Relaxed structures from a DFT study of AlH(CH3) adsorbed on Al-terminated RuAl(100) precovered with 2.5 (EtCp) per nm²

They can include metastable forms and reference structures, such as a clean host or a free molecule. Learned potentials proposed many of the starting structures, and made any amorphous part.

A slab (Al73C29H40Ru54), relaxed in rev-vdW-DF2 with the first 72 atoms held:
196
Lattice="12.6974 0 0 0 12.6974 0 0 0 30" pbc="T T F"
Al 0 0 6
Al 4.233 0 6
Al 8.465 0 6
Al 2.116 2.116 6
Al 6.349 2.116 6
Al 10.581 2.116 6
Al 0 4.233 6
Al 4.233 4.233 6
Al 8.465 4.233 6
Al 2.116 6.349 6
Al 6.349 6.349 6
Al 10.581 6.349 6
Al 0 8.465 6
Al 4.233 8.465 6
Al 8.465 8.465 6
Al 2.116 10.581 6
Al 6.349 10.581 6
Al 10.581 10.581 6
Ru 2.116 0 7.496
Ru 6.349 0 7.496
Ru 10.581 0 7.496
Ru 0 2.116 7.496
Ru 4.233 2.116 7.496
Ru 8.465 2.116 7.496
Ru 2.116 4.233 7.496
Ru 6.349 4.233 7.496
Ru 10.581 4.233 7.496
Ru 0 6.349 7.496
Ru 4.233 6.349 7.496
Ru 8.465 6.349 7.496
Ru 2.116 8.465 7.496
Ru 6.349 8.465 7.496
Ru 10.581 8.465 7.496
Ru 0 10.581 7.496
Ru 4.233 10.581 7.496
Ru 8.465 10.581 7.496
Al 0 0 8.993
Al 4.233 0 8.993
Al 8.465 0 8.993
Al 2.116 2.116 8.993
Al 6.349 2.116 8.993
Al 10.581 2.116 8.993
Al 0 4.233 8.993
Al 4.233 4.233 8.993
Al 8.465 4.233 8.993
Al 2.116 6.349 8.993
Al 6.349 6.349 8.993
Al 10.581 6.349 8.993
Al 0 8.465 8.993
Al 4.233 8.465 8.993
Al 8.465 8.465 8.993
Al 2.116 10.581 8.993
Al 6.349 10.581 8.993
Al 10.581 10.581 8.993
Ru 2.116 0 10.489
Ru 6.349 0 10.489
Ru 10.581 0 10.489
Ru 0 2.116 10.489
Ru 4.233 2.116 10.489
Ru 8.465 2.116 10.489
Ru 2.116 4.233 10.489
Ru 6.349 4.233 10.489
Ru 10.581 4.233 10.489
Ru 0 6.349 10.489
Ru 4.233 6.349 10.489
Ru 8.465 6.349 10.489
Ru 2.116 8.465 10.489
Ru 6.349 8.465 10.489
Ru 10.581 8.465 10.489
Ru 0 10.581 10.489
Ru 4.233 10.581 10.489
Ru 8.465 10.581 10.489
Al 10.576 6.364 11.943
Al 4.211 12.69 11.939
Al 12.682 0.021 11.98
Al 2.107 2.121 11.963
Al 10.587 2.096 11.964
Al 6.357 2.155 11.963
Al 0.022 4.226 11.96
Al 8.445 4.226 11.956
Al 4.239 4.26 11.997
Al 2.146 6.346 11.998
Al 6.316 6.347 12.015
Al 0.008 8.446 11.96
Al 4.239 8.434 12.005
Al 8.461 8.468 11.964
Al 2.131 10.574 11.966
Al 6.347 10.555 11.977
Al 10.558 10.596 11.967
Al 8.495 12.693 11.966
Ru 6.352 0.016 13.39
Ru 10.588 4.214 13.428
Ru 12.688 10.579 13.397
Ru 4.259 2.069 13.485
Ru 8.467 2.081 13.492
Ru 12.674 2.083 13.541
Ru 2.099 4.237 13.543
Ru 8.469 6.336 13.51
Ru 12.676 6.371 13.517
Ru 2.113 8.477 13.506
Ru 6.34 8.487 13.546
Ru 10.611 8.483 13.521
Ru 4.221 10.611 13.502
Ru 8.467 10.615 13.507
Ru 2.11 12.672 13.502
Ru 10.565 0.027 13.567
Ru 6.381 4.212 13.575
Ru 4.243 6.356 13.87
Al 2.117 2.084 14.735
Al 8.478 8.498 14.728
Al 4.244 4.1 14.778
Al 8.549 4.18 14.799
Al 12.635 4.222 14.787
Al 10.575 6.316 14.753
Al 10.564 2.159 14.932
Al 1.977 6.371 14.862
Al 6.472 6.37 14.918
Al 0.029 8.541 14.949
Al 4.222 8.65 14.895
Al 10.607 10.612 14.862
Al 6.361 10.661 14.934
Al 4.26 12.674 14.85
Al 8.415 0.002 15.002
Al 6.385 2.047 14.967
Al 2.06 10.583 14.975
Al 0.006 12.621 14.963
Al 4.029 6.608 16.449
H 4.151 8.336 16.635
C 7.464 0.007 16.845
H 1.107 6.279 16.837
C 1.126 10.571 16.82
C 6.521 1.247 16.927
C 0.229 9.305 16.927
C 6.488 11.484 16.86
C 0.116 11.77 16.863
H 6.978 5.168 16.968
H 0.571 1.873 17.134
H 3.922 2.457 17.155
C 10.483 2.581 17.167
C 9.406 3.548 17.24
C 2.144 6.252 17.225
H 10.386 8.017 17.159
C 11.501 11.145 17.189
C 5.167 12.046 17.203
C 5.189 0.728 17.287
H 8.349 3.286 17.288
C 11.596 9.772 17.316
H 10.342 1.524 17.418
C 6.506 6.053 17.4
C 11.701 3.3 17.459
C 9.965 4.812 17.474
H 8.12 7.574 17.478
H 0.631 8.488 17.542
H 6.799 10.651 17.514
H 4.294 11.438 17.47
H 10.607 11.708 17.483
H 6.869 2.047 17.6
C 11.376 4.662 17.582
H 9.408 5.736 17.616
H 0.4 12.537 17.601
H 2.249 5.25 17.673
H 1.83 10.622 17.674
H 8.144 12.674 17.719
H 3.132 1.016 17.825
C 4.079 1.585 17.824
C 0.311 2.677 17.845
H 1.118 3.427 17.778
H 12.079 5.456 17.834
C 7.148 7.222 17.824
C 10.52 8.875 17.849
H 9.559 9.421 17.872
H 2.132 7.004 18.03
C 5.208 5.994 18.088
H 4.753 5.032 18.351
C 6.328 7.887 18.764
C 5.174 7.135 18.983
C 4.378 2.102 19.24
H 11.776 7.749 19.242
C 10.846 8.337 19.25
H 6.548 8.847 19.232
C 0.269 2.099 19.269
H 5.303 2.698 19.259
H 12.178 1.337 19.36
H 3.284 8.057 19.401
H 1.228 1.627 19.531
H 3.557 2.738 19.605
H 10.038 7.686 19.615
H 4.504 1.266 19.944
C 4.077 7.499 19.937
H 0.059 2.89 20.005
H 2.987 5.599 19.974
H 10.975 9.162 19.965
C 3.458 6.306 20.672
H 4.486 8.216 20.668
H 4.224 5.757 21.239
H 2.684 6.64 21.377

A slab (Al73C29H40Ru54), relaxed in rev-vdW-DF2 with the first 72 atoms held:
196
Lattice="12.6974 0 0 0 12.6974 0 0 0 30" pbc="T T F"
Al 0 0 6
Al 4.233 0 6
Al 8.465 0 6
Al 2.116 2.116 6
Al 6.349 2.116 6
Al 10.581 2.116 6
Al 0 4.233 6
Al 4.233 4.233 6
Al 8.465 4.233 6
Al 2.116 6.349 6
Al 6.349 6.349 6
Al 10.581 6.349 6
Al 0 8.465 6
Al 4.233 8.465 6
Al 8.465 8.465 6
Al 2.116 10.581 6
Al 6.349 10.581 6
Al 10.581 10.581 6
Ru 2.116 0 7.496
Ru 6.349 0 7.496
Ru 10.581 0 7.496
Ru 0 2.116 7.496
Ru 4.233 2.116 7.496
Ru 8.465 2.116 7.496
Ru 2.116 4.233 7.496
Ru 6.349 4.233 7.496
Ru 10.581 4.233 7.496
Ru 0 6.349 7.496
Ru 4.233 6.349 7.496
Ru 8.465 6.349 7.496
Ru 2.116 8.465 7.496
Ru 6.349 8.465 7.496
Ru 10.581 8.465 7.496
Ru 0 10.581 7.496
Ru 4.233 10.581 7.496
Ru 8.465 10.581 7.496
Al 0 0 8.993
Al 4.233 0 8.993
Al 8.465 0 8.993
Al 2.116 2.116 8.993
Al 6.349 2.116 8.993
Al 10.581 2.116 8.993
Al 0 4.233 8.993
Al 4.233 4.233 8.993
Al 8.465 4.233 8.993
Al 2.116 6.349 8.993
Al 6.349 6.349 8.993
Al 10.581 6.349 8.993
Al 0 8.465 8.993
Al 4.233 8.465 8.993
Al 8.465 8.465 8.993
Al 2.116 10.581 8.993
Al 6.349 10.581 8.993
Al 10.581 10.581 8.993
Ru 2.116 0 10.489
Ru 6.349 0 10.489
Ru 10.581 0 10.489
Ru 0 2.116 10.489
Ru 4.233 2.116 10.489
Ru 8.465 2.116 10.489
Ru 2.116 4.233 10.489
Ru 6.349 4.233 10.489
Ru 10.581 4.233 10.489
Ru 0 6.349 10.489
Ru 4.233 6.349 10.489
Ru 8.465 6.349 10.489
Ru 2.116 8.465 10.489
Ru 6.349 8.465 10.489
Ru 10.581 8.465 10.489
Ru 0 10.581 10.489
Ru 4.233 10.581 10.489
Ru 8.465 10.581 10.489
Al 4.247 12.693 11.942
Al 12.687 12.693 11.95
Al 8.46 0.019 11.96
Al 2.117 2.142 11.956
Al 6.358 2.119 11.963
Al 10.579 2.088 11.96
Al 0.026 4.231 11.961
Al 8.435 4.243 11.968
Al 4.223 4.259 11.998
Al 2.146 6.341 12.011
Al 6.328 6.347 11.996
Al 10.578 6.368 11.96
Al 4.232 8.441 12.003
Al 0 8.465 11.963
Al 8.463 8.451 11.964
Al 2.117 10.563 11.958
Al 6.34 10.58 11.953
Al 10.595 10.575 11.96
Ru 2.137 0.016 13.444
Ru 10.576 4.221 13.392
Ru 8.467 10.573 13.436
Ru 10.588 0.016 13.539
Ru 0.001 2.13 13.482
Ru 4.218 2.073 13.496
Ru 8.497 2.134 13.537
Ru 6.364 4.243 13.532
Ru 12.669 6.318 13.491
Ru 8.514 6.371 13.543
Ru 10.559 8.432 13.55
Ru 2.127 8.459 13.536
Ru 6.354 8.464 13.509
Ru 4.255 10.622 13.517
Ru 12.682 10.583 13.528
Ru 6.32 12.692 13.541
Ru 2.077 4.216 13.57
Ru 4.21 6.371 13.907
Al 0.042 0.024 14.744
Al 6.364 2.118 14.741
Al 12.689 8.444 14.737
Al 8.457 12.668 14.748
Al 4.22 4.113 14.764
Al 6.489 6.358 14.834
Al 2.113 10.62 14.75
Al 6.419 10.571 14.819
Al 10.529 10.582 14.783
Al 2.087 2.069 14.863
Al 10.627 2.152 14.927
Al 8.529 4.25 14.891
Al 1.954 6.336 14.924
Al 8.458 8.536 14.925
Al 4.244 8.665 14.891
Al 4.177 12.687 14.929
Al 12.616 4.205 14.965
Al 10.604 6.258 14.991
Al 4.403 6.665 16.479
H 4.362 8.422 16.608
C 11.731 4.16 16.825
C 10.896 2.862 16.946
C 10.663 5.323 16.858
H 7.205 6.345 16.915
C 9.36 4.606 17.113
H 1.651 4.902 17.124
H 5.322 2.199 17.224
H 11.106 8.454 17.191
C 8.332 9.05 17.188
C 7.198 9.95 17.232
H 8.494 1.393 17.252
C 9.562 3.245 17.324
H 3.991 3.367 17.323
H 0.029 7.019 17.252
H 6.153 9.633 17.272
C 2.465 11.89 17.326
C 3.704 12.622 17.253
C 1.416 0.11 17.387
C 3.38 1.313 17.389
C 1.97 1.435 17.373
C 6.195 6.263 17.357
H 2.38 10.8 17.38
C 7.687 11.251 17.442
H 11.345 2.006 17.471
H 8.48 5.106 17.522
C 1.917 5.901 17.465
H 8.268 7.997 17.474
C 9.503 9.84 17.467
H 4.682 12.201 17.506
H 7.08 12.153 17.535
H 0.354 12.564 17.476
H 1.415 2.354 17.577
C 1.051 6.983 17.625
C 9.104 11.185 17.56
C 4.352 2.396 17.723
H 12.413 4.249 17.69
H 6.126 5.229 17.737
H 10.866 6.04 17.675
H 7.531 2.775 17.803
H 11.618 10.044 17.787
H 9.769 12.024 17.772
C 8.53 2.308 17.873
C 10.83 9.275 17.877
C 3.175 6.241 18.132
H 6.218 6.954 18.217
C 1.704 7.99 18.391
H 3.77 5.467 18.633
H 1.275 8.957 18.649
C 2.967 7.538 18.757
H 4.797 8.626 18.94
C 4.584 2.53 19.235
C 8.819 1.922 19.332
C 10.793 8.735 19.317
H 9.801 1.435 19.425
H 10.033 7.945 19.414
H 5.321 3.32 19.451
C 3.979 8.261 19.593
H 11.765 8.309 19.605
H 8.057 1.222 19.707
H 4.962 1.586 19.655
H 3.038 10.23 19.722
H 3.647 2.778 19.754
H 8.822 2.811 19.979
H 10.538 9.537 20.026
H 4.458 7.54 20.28
C 3.424 9.443 20.387
H 2.605 9.128 21.05
H 4.211 9.895 21.008

A slab (Al73C29H40Ru54), relaxed in rev-vdW-DF2 with the first 72 atoms held:
196
Lattice="12.6974 0 0 0 12.6974 0 0 0 30" pbc="T T F"
Al 0 0 6
Al 4.233 0 6
Al 8.465 0 6
Al 2.116 2.116 6
Al 6.349 2.116 6
Al 10.581 2.116 6
Al 0 4.233 6
Al 4.233 4.233 6
Al 8.465 4.233 6
Al 2.116 6.349 6
Al 6.349 6.349 6
Al 10.581 6.349 6
Al 0 8.465 6
Al 4.233 8.465 6
Al 8.465 8.465 6
Al 2.116 10.581 6
Al 6.349 10.581 6
Al 10.581 10.581 6
Ru 2.116 0 7.496
Ru 6.349 0 7.496
Ru 10.581 0 7.496
Ru 0 2.116 7.496
Ru 4.233 2.116 7.496
Ru 8.465 2.116 7.496
Ru 2.116 4.233 7.496
Ru 6.349 4.233 7.496
Ru 10.581 4.233 7.496
Ru 0 6.349 7.496
Ru 4.233 6.349 7.496
Ru 8.465 6.349 7.496
Ru 2.116 8.465 7.496
Ru 6.349 8.465 7.496
Ru 10.581 8.465 7.496
Ru 0 10.581 7.496
Ru 4.233 10.581 7.496
Ru 8.465 10.581 7.496
Al 0 0 8.993
Al 4.233 0 8.993
Al 8.465 0 8.993
Al 2.116 2.116 8.993
Al 6.349 2.116 8.993
Al 10.581 2.116 8.993
Al 0 4.233 8.993
Al 4.233 4.233 8.993
Al 8.465 4.233 8.993
Al 2.116 6.349 8.993
Al 6.349 6.349 8.993
Al 10.581 6.349 8.993
Al 0 8.465 8.993
Al 4.233 8.465 8.993
Al 8.465 8.465 8.993
Al 2.116 10.581 8.993
Al 6.349 10.581 8.993
Al 10.581 10.581 8.993
Ru 2.116 0 10.489
Ru 6.349 0 10.489
Ru 10.581 0 10.489
Ru 0 2.116 10.489
Ru 4.233 2.116 10.489
Ru 8.465 2.116 10.489
Ru 2.116 4.233 10.489
Ru 6.349 4.233 10.489
Ru 10.581 4.233 10.489
Ru 0 6.349 10.489
Ru 4.233 6.349 10.489
Ru 8.465 6.349 10.489
Ru 2.116 8.465 10.489
Ru 6.349 8.465 10.489
Ru 10.581 8.465 10.489
Ru 0 10.581 10.489
Ru 4.233 10.581 10.489
Ru 8.465 10.581 10.489
Al 4.248 12.693 11.942
Al 12.687 12.693 11.949
Al 8.46 0.019 11.96
Al 2.117 2.142 11.955
Al 6.358 2.118 11.963
Al 10.578 2.089 11.96
Al 0.026 4.231 11.961
Al 8.435 4.243 11.967
Al 4.222 4.259 11.998
Al 2.146 6.342 12.012
Al 6.329 6.347 11.996
Al 10.578 6.368 11.96
Al 4.231 8.442 12.003
Al -0.001 8.465 11.964
Al 8.464 8.451 11.964
Al 2.118 10.562 11.958
Al 6.339 10.58 11.953
Al 10.595 10.575 11.96
Ru 2.137 0.015 13.443
Ru 10.576 4.222 13.393
Ru 8.466 10.574 13.436
Ru 10.587 0.018 13.538
Ru -0.001 2.129 13.482
Ru 4.219 2.073 13.496
Ru 8.496 2.133 13.536
Ru 6.362 4.242 13.531
Ru 12.67 6.318 13.491
Ru 8.514 6.371 13.544
Ru 2.127 8.46 13.536
Ru 6.353 8.465 13.507
Ru 4.257 10.623 13.519
Ru 12.684 10.584 13.527
Ru 6.32 12.691 13.541
Ru 2.076 4.218 13.571
Ru 10.558 8.431 13.553
Ru 4.208 6.37 13.909
Al 0.042 0.024 14.743
Al 6.364 2.116 14.741
Al 12.69 8.445 14.737
Al 8.457 12.668 14.75
Al 4.219 4.112 14.766
Al 6.488 6.358 14.828
Al 2.115 10.622 14.754
Al 6.421 10.57 14.83
Al 10.531 10.583 14.776
Al 2.086 2.068 14.852
Al 10.624 2.154 14.932
Al 8.527 4.249 14.884
Al 1.952 6.339 14.928
Al 8.455 8.538 14.921
Al 4.243 8.666 14.89
Al 4.177 12.687 14.935
Al 12.616 4.202 14.966
Al 10.607 6.257 14.992
Al 4.397 6.668 16.483
H 4.36 8.425 16.608
C 11.732 4.155 16.826
C 10.88 2.863 16.936
C 10.678 5.328 16.864
H 7.182 6.335 16.927
C 9.374 4.631 17.137
H 1.596 4.951 17.119
H 8.458 1.429 17.248
H 5.253 2.273 17.212
H 0.013 7.099 17.248
H 11.049 8.462 17.195
C 8.284 9.079 17.192
C 7.156 9.987 17.215
C 3.722 12.631 17.238
C 9.549 3.266 17.325
H 3.879 3.385 17.348
H 6.109 9.677 17.27
C 2.509 11.854 17.318
C 1.429 0.038 17.399
C 3.348 1.31 17.393
C 1.938 1.38 17.398
C 6.175 6.251 17.375
H 2.464 10.762 17.369
C 7.655 11.285 17.432
H 11.319 2.011 17.478
H 8.494 5.144 17.53
C 1.883 5.948 17.451
H 8.21 8.024 17.47
C 9.457 9.857 17.478
H 4.712 12.243 17.499
H 7.056 12.192 17.518
H 0.377 12.455 17.491
H 1.35 2.28 17.595
C 1.034 7.042 17.623
C 9.07 11.208 17.562
C 4.285 2.425 17.728
H 12.411 4.23 17.695
H 6.105 5.212 17.741
H 10.899 6.053 17.669
H 7.511 2.82 17.803
H 11.575 10.048 17.791
H 9.74 12.042 17.774
C 8.505 2.341 17.872
C 10.781 9.284 17.884
C 3.145 6.261 18.125
H 6.205 6.93 18.245
C 1.701 8.03 18.399
H 3.725 5.474 18.622
H 1.286 9.002 18.666
C 2.957 7.556 18.761
H 4.8 8.619 18.952
C 4.535 2.547 19.239
C 8.79 1.948 19.329
C 10.749 8.744 19.324
H 9.768 1.453 19.422
H 9.987 7.957 19.425
H 5.246 3.36 19.455
H 4.955 1.612 19.639
C 3.98 8.256 19.603
H 11.722 8.315 19.606
H 8.022 1.254 19.701
H 3.598 2.753 19.776
H 3.065 10.235 19.756
H 8.799 2.835 19.978
H 10.502 9.547 20.034
H 4.452 7.521 20.28
C 3.442 9.436 20.412
H 4.235 9.869 21.037
H 2.619 9.123 21.071

A slab (Al73C29H40Ru54), relaxed in rev-vdW-DF2 with the first 72 atoms held:
196
Lattice="12.6974 0 0 0 12.6974 0 0 0 30" pbc="T T F"
Al 0 0 6
Al 4.233 0 6
Al 8.465 0 6
Al 2.116 2.116 6
Al 6.349 2.116 6
Al 10.581 2.116 6
Al 0 4.233 6
Al 4.233 4.233 6
Al 8.465 4.233 6
Al 2.116 6.349 6
Al 6.349 6.349 6
Al 10.581 6.349 6
Al 0 8.465 6
Al 4.233 8.465 6
Al 8.465 8.465 6
Al 2.116 10.581 6
Al 6.349 10.581 6
Al 10.581 10.581 6
Ru 2.116 0 7.496
Ru 6.349 0 7.496
Ru 10.581 0 7.496
Ru 0 2.116 7.496
Ru 4.233 2.116 7.496
Ru 8.465 2.116 7.496
Ru 2.116 4.233 7.496
Ru 6.349 4.233 7.496
Ru 10.581 4.233 7.496
Ru 0 6.349 7.496
Ru 4.233 6.349 7.496
Ru 8.465 6.349 7.496
Ru 2.116 8.465 7.496
Ru 6.349 8.465 7.496
Ru 10.581 8.465 7.496
Ru 0 10.581 7.496
Ru 4.233 10.581 7.496
Ru 8.465 10.581 7.496
Al 0 0 8.993
Al 4.233 0 8.993
Al 8.465 0 8.993
Al 2.116 2.116 8.993
Al 6.349 2.116 8.993
Al 10.581 2.116 8.993
Al 0 4.233 8.993
Al 4.233 4.233 8.993
Al 8.465 4.233 8.993
Al 2.116 6.349 8.993
Al 6.349 6.349 8.993
Al 10.581 6.349 8.993
Al 0 8.465 8.993
Al 4.233 8.465 8.993
Al 8.465 8.465 8.993
Al 2.116 10.581 8.993
Al 6.349 10.581 8.993
Al 10.581 10.581 8.993
Ru 2.116 0 10.489
Ru 6.349 0 10.489
Ru 10.581 0 10.489
Ru 0 2.116 10.489
Ru 4.233 2.116 10.489
Ru 8.465 2.116 10.489
Ru 2.116 4.233 10.489
Ru 6.349 4.233 10.489
Ru 10.581 4.233 10.489
Ru 0 6.349 10.489
Ru 4.233 6.349 10.489
Ru 8.465 6.349 10.489
Ru 2.116 8.465 10.489
Ru 6.349 8.465 10.489
Ru 10.581 8.465 10.489
Ru 0 10.581 10.489
Ru 4.233 10.581 10.489
Ru 8.465 10.581 10.489
Al 4.217 12.693 11.943
Al 8.475 12.693 11.949
Al 0.005 0.019 11.961
Al 2.107 2.116 11.963
Al 6.348 2.142 11.956
Al 10.584 2.09 11.961
Al 0.029 4.243 11.967
Al 8.439 4.23 11.961
Al 4.243 4.259 11.997
Al 2.135 6.347 11.995
Al 6.318 6.341 12.01
Al 10.584 6.368 11.96
Al 4.233 8.443 12.002
Al 0.002 8.451 11.964
Al 8.467 8.464 11.963
Al 2.126 10.58 11.955
Al 6.345 10.564 11.957
Al 10.569 10.575 11.959
Ru 6.328 0.016 13.444
Ru 10.585 4.223 13.395
Ru 0.001 10.575 13.436
Ru 10.575 0.021 13.539
Ru 4.248 2.073 13.496
Ru 8.466 2.128 13.481
Ru 12.667 2.13 13.535
Ru 2.104 4.242 13.53
Ru 8.49 6.317 13.49
Ru 12.647 6.371 13.548
Ru 2.114 8.466 13.508
Ru 6.339 8.461 13.53
Ru 4.206 10.623 13.523
Ru 8.476 10.584 13.523
Ru 2.144 12.689 13.544
Ru 6.388 4.218 13.57
Ru 10.604 8.431 13.556
Ru 4.257 6.37 13.903
Al 8.423 0.025 14.744
Al 2.103 2.115 14.74
Al 8.471 8.446 14.734
Al 4.247 4.113 14.765
Al 1.98 6.358 14.825
Al 2.043 10.568 14.846
Al 6.349 10.62 14.75
Al 10.628 10.585 14.766
Al 0.007 12.666 14.755
Al 6.38 2.069 14.863
Al 10.54 2.157 14.939
Al 12.637 4.246 14.873
Al 6.512 6.343 14.927
Al 0.015 8.54 14.915
Al 4.226 8.662 14.889
Al 4.288 12.688 14.932
Al 8.543 4.199 14.965
Al 10.549 6.255 14.992
Al 4.075 6.662 16.479
H 4.123 8.415 16.61
C 9.416 4.149 16.829
C 10.295 2.871 16.925
C 10.444 5.341 16.877
H 1.294 6.295 16.905
H 6.965 5.042 17.077
H 0.072 1.508 17.24
H 3.152 2.215 17.249
C 11.748 4.679 17.188
H 10.186 8.486 17.191
C 0.251 9.113 17.198
C 1.373 10.032 17.195
C 11.619 3.309 17.335
H 4.486 3.382 17.284
H 8.436 7.265 17.276
H 2.421 9.728 17.27
C 5.998 11.9 17.338
C 4.764 12.641 17.259
C 7.053 0.115 17.388
C 5.098 1.331 17.384
C 6.508 1.443 17.364
C 6.621 6.017 17.419
C 2.297 6.241 17.367
H 6.074 10.811 17.407
C 0.861 11.326 17.422
H 9.871 2.026 17.491
H 0.34 8.057 17.461
C 11.775 9.88 17.494
H 1.452 12.24 17.501
H 3.785 12.228 17.52
H 8.114 12.563 17.479
H 7.071 2.36 17.56
H 12.62 5.215 17.565
C 7.42 7.14 17.648
C 12.149 11.236 17.569
C 4.134 2.422 17.717
H 8.741 4.202 17.703
H 10.187 6.084 17.652
H 0.962 2.916 17.847
H 2.376 5.209 17.752
H 9.657 10.061 17.812
H 11.473 12.065 17.781
C 12.68 2.404 17.883
C 10.452 9.297 17.894
C 5.346 6.238 18.108
H 2.238 6.934 18.224
C 6.709 8.055 18.466
H 4.803 5.397 18.555
C 5.473 7.508 18.801
H 7.066 9.035 18.785
H 3.611 8.536 19.053
C 3.944 2.595 19.231
C 12.379 1.967 19.325
C 10.484 8.733 19.324
H 11.414 1.443 19.388
H 3.211 3.389 19.447
H 11.242 7.941 19.411
H 9.51 8.303 19.6
H 0.462 1.285 19.696
H 3.58 1.662 19.686
H 4.895 2.858 19.717
C 4.441 8.149 19.676
H 12.332 2.838 19.994
H 10.735 9.522 20.048
H 4.889 9.036 20.154
H 3.372 6.342 20.298
C 3.87 7.214 20.748
H 4.668 6.841 21.407
H 3.127 7.736 21.369

A slab (Al72C28H36Ru54), relaxed in rev-vdW-DF2 with the first 72 atoms held:
190
Lattice="12.6974 0 0 0 12.6974 0 0 0 30" pbc="T T F"
Al 0 0 6
Al 4.233 0 6
Al 8.465 0 6
Al 2.116 2.116 6
Al 6.349 2.116 6
Al 10.581 2.116 6
Al 0 4.233 6
Al 4.233 4.233 6
Al 8.465 4.233 6
Al 2.116 6.349 6
Al 6.349 6.349 6
Al 10.581 6.349 6
Al 0 8.465 6
Al 4.233 8.465 6
Al 8.465 8.465 6
Al 2.116 10.581 6
Al 6.349 10.581 6
Al 10.581 10.581 6
Ru 2.116 0 7.496
Ru 6.349 0 7.496
Ru 10.581 0 7.496
Ru 0 2.116 7.496
Ru 4.233 2.116 7.496
Ru 8.465 2.116 7.496
Ru 2.116 4.233 7.496
Ru 6.349 4.233 7.496
Ru 10.581 4.233 7.496
Ru 0 6.349 7.496
Ru 4.233 6.349 7.496
Ru 8.465 6.349 7.496
Ru 2.116 8.465 7.496
Ru 6.349 8.465 7.496
Ru 10.581 8.465 7.496
Ru 0 10.581 7.496
Ru 4.233 10.581 7.496
Ru 8.465 10.581 7.496
Al 0 0 8.993
Al 4.233 0 8.993
Al 8.465 0 8.993
Al 2.116 2.116 8.993
Al 6.349 2.116 8.993
Al 10.581 2.116 8.993
Al 0 4.233 8.993
Al 4.233 4.233 8.993
Al 8.465 4.233 8.993
Al 2.116 6.349 8.993
Al 6.349 6.349 8.993
Al 10.581 6.349 8.993
Al 0 8.465 8.993
Al 4.233 8.465 8.993
Al 8.465 8.465 8.993
Al 2.116 10.581 8.993
Al 6.349 10.581 8.993
Al 10.581 10.581 8.993
Ru 2.116 0 10.489
Ru 6.349 0 10.489
Ru 10.581 0 10.489
Ru 0 2.116 10.489
Ru 4.233 2.116 10.489
Ru 8.465 2.116 10.489
Ru 2.116 4.233 10.489
Ru 6.349 4.233 10.489
Ru 10.581 4.233 10.489
Ru 0 6.349 10.489
Ru 4.233 6.349 10.489
Ru 8.465 6.349 10.489
Ru 2.116 8.465 10.489
Ru 6.349 8.465 10.489
Ru 10.581 8.465 10.489
Ru 0 10.581 10.489
Ru 4.233 10.581 10.489
Ru 8.465 10.581 10.489
Al 8.458 0.017 11.969
Al 2.118 2.139 11.969
Al 6.355 2.107 11.969
Al 10.578 2.092 11.963
Al 0.022 4.234 11.966
Al 4.22 4.225 11.967
Al 8.442 4.242 11.967
Al 2.115 6.336 11.976
Al 6.355 6.349 11.963
Al 10.578 6.374 11.978
Al 4.235 8.478 11.965
Al 8.472 8.455 11.974
Al 12.686 8.466 11.972
Al 2.126 10.574 11.966
Al 6.334 10.586 11.967
Al 10.592 10.575 11.969
Al 4.248 12.684 11.967
Al 12.691 12.692 11.958
Ru 10.575 4.228 13.399
Ru 2.137 0.018 13.465
Ru 10.594 0.026 13.547
Ru 4.213 2.092 13.514
Ru 8.498 2.137 13.546
Ru 12.695 2.139 13.49
Ru 6.366 4.233 13.522
Ru 12.695 6.323 13.496
Ru 4.213 6.351 13.502
Ru 8.487 6.373 13.546
Ru 2.12 8.444 13.504
Ru 6.349 8.474 13.511
Ru 8.46 10.573 13.457
Ru 12.691 10.575 13.543
Ru 2.076 4.237 13.581
Ru 10.574 8.434 13.581
Ru 4.262 10.591 13.591
Ru 6.317 12.68 13.565
Al 6.356 2.112 14.745
Al 4.224 4.225 14.73
Al 6.348 6.36 14.749
Al 0.05 0.028 14.761
Al 0.029 8.423 14.802
Al 4.212 8.449 14.808
Al 2.117 10.584 14.75
Al 10.54 10.589 14.774
Al 8.463 12.675 14.758
Al 4.165 0.01 14.938
Al 2.08 2.107 14.894
Al 8.519 4.266 14.89
Al 8.456 8.521 14.928
Al 6.423 10.56 14.891
Al 10.628 2.173 14.953
Al 12.622 4.235 14.982
Al 10.605 6.275 14.98
Al 2.092 6.361 14.961
C 11.703 4.221 16.834
C 10.637 5.387 16.854
C 10.857 2.925 16.96
C 9.328 4.684 17.111
C 2.078 6.413 17.114
H 5.307 2.337 17.236
H 4.035 3.575 17.239
H 1.972 5.328 17.235
H 10.926 8.442 17.219
C 8.143 9.016 17.177
H 5.975 9.621 17.209
C 7.016 9.934 17.156
C 3.561 0.151 17.318
C 1.285 0.467 17.334
H 8.435 1.477 17.251
C 1.917 1.762 17.265
C 9.516 3.323 17.326
H 12.625 7.038 17.327
H 0.208 0.292 17.408
C 3.318 1.557 17.362
C 0.978 7.308 17.413
H 8.037 7.949 17.404
H 2.119 11.118 17.432
C 2.281 12.195 17.375
H 11.292 2.09 17.529
H 1.415 2.715 17.451
H 8.427 5.206 17.457
C 9.295 9.783 17.546
C 7.507 11.222 17.453
H 6.908 12.13 17.531
H 4.273 6.679 17.588
C 3.269 7.109 17.558
C 8.909 11.133 17.644
H 4.511 12.388 17.604
C 4.331 2.603 17.687
H 12.389 4.32 17.698
H 10.836 6.111 17.665
H 7.483 2.865 17.807
C 8.478 2.391 17.873
C 1.496 8.495 17.918
C 10.629 9.226 17.937
H 11.395 10.019 17.875
H 9.577 11.96 17.89
C 2.921 8.372 18.033
H 4.066 10.204 18.006
H 0.908 9.362 18.22
C 3.85 9.358 18.682
H 4.816 8.859 18.863
C 4.509 2.793 19.201
C 8.766 1.999 19.331
H 9.743 1.501 19.422
H 5.264 3.567 19.408
H 9.883 7.816 19.428
C 10.615 8.635 19.356
H 11.604 8.234 19.621
H 7.997 1.308 19.705
H 4.833 1.855 19.675
H 3.563 3.101 19.669
H 2.385 10.481 19.86
H 8.78 2.886 19.98
C 3.318 9.916 20.006
H 10.338 9.401 20.095
H 4.049 10.599 20.463
H 3.112 9.102 20.717
